First-principles data

MgZn3Se2Te2 in C2
functional: r2SCAN meta-GGA
ρ_calc: 4.950 g/cm3
average nearest-neighbor distance: 2.528 Å
a: 13.29 Å
lattice parameter b: 5.970 Å
cell parameter along the c axis: 5.975 Å
β angle of the conventional unit cell: 116.3 °

NbP in Cmcm, orthorhombic
functional: PET-OMat-S (machine-learned potential)
lowest zone-center optical phonon frequency (negative if imaginary): 120.0 cm⁻¹

full-Heusler ZrRu2Sn, -1% (001) biaxial strain
functional: HSE06 hybrid DFT
lowest zone-center optical phonon frequency (negative if imaginary): 191.2 cm⁻¹

K2ThSnSeS3 in Pm
functional: PET-OMat-S (machine-learned potential)
E_f: -1.4 eV per atom

Ca2Pd3Au in R-3m, rhombohedral
functional: DFT-LDA
density of states within about 0.2 eV of the Fermi energy: 0.471 states/eV per atom

HfPdAgZn in F-43m, cubic
functional: DFT (PBEsol)
lowest zone-center optical phonon frequency (negative if imaginary): 103.3 cm⁻¹

NiRu in P4/mmm, tetragonal
functional: PBEsol+DMFT
theoretical band gap Eg: 0.0 eV

SnO2 in Pnma
functional: DFT (PBEsol)
E_f: -1.6 eV per atom
measured: SnO2 (rutile, P42/mnm): formation enthalpy -138.8 kcal/mol, or -2.006 eV/atom

Zr2Al3 in P4/m, tetragonal
functional: DFT-LDA
average volume per atom: 18 Å³ per atom

MoAl in Cm, monoclinic, lattice parameters set to VAl values
functional: HSE06 hybrid DFT
theoretical band gap Eg: 0.0 eV

HfSeTe in P3m1, at 3 GPa
functional: r²SCAN+D3(BJ)-ATM+SOC
average volume per atom: 26 Å³ per atom

SnCd3SeTe3 in R3m
functional: DFT (PBEsol)
remark: without LO-TO splitting
highest-frequency Γ mode without LO–TO splitting: 175 cm⁻¹

In4As2NP in Cm, monoclinic
functional: r2SCAN meta-GGA
remark: without LO-TO splitting
highest-frequency Γ mode without LO–TO splitting: 458 cm⁻¹

Ti4Ru3In in P4/mmm, tetragonal
functional: PET-OMat-S (machine-learned potential)
E_f: -0.5 eV per atom

AlB3As2P2 in Fmm2, orthorhombic
functional: HSE06 hybrid DFT
theoretical band gap Eg: 1.3 eV

NbIr2Ga in I4/mmm
functional: HSE06 hybrid DFT
E_f: -0.7 eV per atom